Simulation summary

compound	symmetry	system	method	remark	result
gaseous Zr(vinyl)(NMe2)3⁻	-	doublet, anion of: tris(dimethylamido)(vinyl)zirconium	ωB97X-D3(BJ)	the ion is at best metastable	minimum Hirshfeld-partitioned net spin population of an N(CH₃)₂ ligand 0.02; maximum integrated Hirshfeld spin density on one dimethylamino group 0.04
germanium vacancy (V_Ge) near the interface of SiO2 with (001)-oriented Si0.75Ge0.25 biaxially strained to match silicon	-	in the Si0.75Ge0.25, 4.7 Å away from interface 2, site bonded to 1 germanium and 3 silicon atoms	TASK	one site in one model; a nearby site is lower; a lower state of another sort isn't counted; the defect moves or rebonds away from this site; not converged with the cell's size; the same calculation in HSE06 missed its lab check	effective correlation energy U for defect charge q = 0 0.27 eV; effective correlation energy U for defect charge q = -1 0.66 eV
nickel monoaluminide	Pm-3m, no. 221	freestanding 1.92-nm-diameter nanowire oriented along the [111] direction, modeled as a periodic Al61Ni61 cell of 122 atoms	DFT-r2SCAN	-	mean bond-length relaxation (d_relaxed − d_ideal)/d_ideal from the ideal cut -0.7 %; maximum transverse internuclear separation d_max in the wire 18.4 Å
rutile SnO2	P42/mnm	Ca on Sn's site, in its lowest form at each charge	HSEsol	the supercell may bias an open shell's anisotropy; not checked against measurements	strain derivative of the defect formation energy, dE_f/dε, for biaxial tension in the (001) plane, q = -1, EF at the VBM -196 meV/%; formation energy change per unit tensile strain under [100] uniaxial stress, q = -1, EF at the valence band maximum -39 meV/%
bare Ta(110)	-	C atom (in C10H8Mg; bonded to 2 C and Mg, and to 3 Ta of the surface; one of 2 alike) of reacted MgCp2 (split into C10H8Mg (on Ta) and 2 × H (on Ta)), coverage 0.81 per nm²	r2SCAN ΔSCF on r2SCAN+rVV10 geometries	its lab check passed, but had no case like this; other products may be lower	C 1s BE (vs. EF, one-point calibration to experiment) 283.64 eV
bixbyite In2O3	Ia-3	Sn on In's site next to interstitial O, charge 0, spin 1/2, on the In site with 6 O at a mean 2.19 Å, about C1 symmetry, nucleus: Sn with 7 O at 2.04 to 2.22 Å, part of the defect, 2.04 Å from the atom with the most spin	DFT-HSE06	this charge is never the stable one	net spin within the atom's Voronoi cell -0.009 electrons; PAW-sphere s spin population of the atom -0.007 electrons; Np↑ − Np↓ in the atom's PAW sphere -0.008 electrons; d-projected spin magnetization within the atom's PAW sphere -0.001 electrons; f-projected spin magnetization within the atom's PAW sphere 0.001 electrons
O_i near the a-Al2O3/a-In3GaZn2O8 interface	-	2.4 Å into the amorphous In3GaZn2O8 layer from interface #1, charge-+2 geometry bonded to 2 Ga + 1 O, charge--2 geometry bonded to 2 Ga + 1 Zn	DFT-r2SCAN	one site in one model; the defect moves or rebonds away from this site; not converged with the cell's size; the same calculation in HSE06 missed its lab check	effective correlation energy U for defect charge q = +1 0.61 eV
shorted FeCAP made of (001)-oriented Pca21 ZrO2 and (111)-oriented, titanium-terminated TiN electrodes	-	8 cation planes thick, rock-salt TiN strained to fit the film, abrupt single-domain model, polarization counted from cubic fluorite, with 1/2 O added and 1/2 H added for each outermost cation at its top interface, polarized toward the top interface, at the interface that the polarization points toward	r2SCAN+rVV10	not checked against measurements; the film reconstructed here	density of atomic contacts across the interface between film-side H and electrode-side Ti 3.8 per nm²; minimum distance between H in the film and Ti in the electrode 1.99 Å; mean contact distance d(H_film–Ti_electrode) 2.05 Å; density of atomic contacts across the interface between film-side O and electrode-side Ti 33.8 per nm²; minimum distance between O in the film and Ti in the electrode 2.07 Å; mean contact distance d(O_film–Ti_electrode) 2.18 Å
α-AlF3(11-20)	-	ligand transfer F* + Hacac → acac* + HF, which hands acac to a top Al atom (originally bonded to 5 F), cell area 1.39 nm²	r2SCAN+rVV10	this method missed its lab check on barriers; a lower path may exist; the saddle may be that of another motion	forward activation barrier starting from the adsorbed reactant 0.90 eV; ΔETS (relative to the separated reactants) -1.58 eV; reverse barrier from the adsorbed products 0.95 eV
hydrogenated amorphous carbon with 36 atomic percent hydrogen (simulated as C96H54)	-	reaction C=C + NH3 → C(NH2)-CH of one molecule with one C=C bond, at one 1.32 Å bond picked as typical, with the attacked C bonded to 3 C, and the double bond's other C to 3 C at angles of 116° and 126° to the bond, at the transition state	r2SCAN+rVV10	the glass is a bond-switching model	net charge on the attacked C by Bader partitioning 0.01 e; q_Bader of the double bond's other C -0.06 e; QTAIM charge of the molecule's N atom -1.00 e; Bader effective charge of the H atom that undergoes transfer 0.23 e
H12Si108 model of a-Si:H with 10% H	-	reaction Si-H + NH3 → Si-NH2 + H2 of one molecule with one Si-H bond, low-product site with a 1.51 Å Si–H bond, target Si bound to 1 H and 3 Si, leaving H bound to 1 Si	rev-vdW-DF2 on r2SCAN+rVV10 geometries	barely checked against measurements; a learned potential made the glass; probably about 0.2 eV too low, to judge by coupled cluster on molecules; the highest of 2 saddles	activation energy relative to the molecule's lowest-energy state next to the bond 0.68 eV
Ge(100)-(2×1) fully covered by OH–Ge–Ge–H dimers, all oriented the same way within the row	-	etch step (*Ge)2(*GeH)Ge(OH) + HCl(g) → (*Ge)2GeCl(OH) + *GeH2 (HCl breaking the Ge-Ge dimer bond), the Ge atom with initial neighbours O 1.80 Å, Ge 2.44 Å, Ge 2.45 Å, Ge 2.51 Å, cleaving its 2.51 Å bond, 1.28 nm² slab cell	r2SCAN+rVV10	-	μ⊥(TS) − μ⊥(initial surface) per cell, positive toward the vacuum -0.45 e Å; Hirshfeld partial charge on the reacting chlorine in the transition state -0.23 e; Hirshfeld partial charge on the reacting hydrogen in the transition state -0.04 e; outward supercell dipole with surface-bound products minus that of the starting surface -0.06 e Å
elementary step CH3N(CH3)CH2CH(O)N(CH3)CH3* + * → CH3N(CH3)CH(O)CHN(CH3)CH3* + H* on Co(0001)	-	-	rev-vdW-DF2	this method missed its lab check	reaction barrier measured from the adsorbed reactant 1.06 eV
monoclinic gallium(III) oxide	-	O monovacancy complexed with a S substitutional on O, at O sites with 3 Ga neighbors (average 1.91 Å) and 3 Ga neighbors (average 1.91 Å), spin moment 0 μB in the +2 charge state and 1 μB in the +1 charge state, with the +2 charge state in a metastable structure	DFT-HSE06	one charge is never the lowest (negative U); one vibration describes it poorly; from an extrapolated curve; such barriers missed their lab check, and real ones can be far lower	ΔEb for electron capture, q = +2 (classical, from potential energy curves along the configuration coordinate) 0.10 eV; Marcus-theory energy barrier to electron capture, initial charge +2 0.08 eV
amorphous In-Ga-Zn-O (In:Ga:Zn = 3:2:1)	-	In atom (bonded to 6 O; 3.66 Å from the defect) at an O vacancy holding one H (charge +1; as H on metal; the missing O was bonded to 1 In, 1 Ga and 1 Zn; nearest metals Ga at 1.7 Å, In at 2.0 Å, Zn at 3.2 Å, Ga at 3.2 Å and In at 3.7 Å)	LAK on r2SCAN geometries	such values missed their lab check, which had only other elements; a learned potential made the glass; includes a lasting rearrangement of the glass	¹¹⁵In C_Q -364 MHz
chd adsorbed on Ru(0001) precovered with 2.5 acac per nm²	-	1.59 nm² cell, acac: acetylacetonate, chd: 1,3-cyclohexadiene	rev-vdW-DF2	this method missed its lab check on clean surfaces; the clean surface's cell may differ in width	adsorption energy penalty vs. the clean surface (positive = weaker binding) 1.11 eV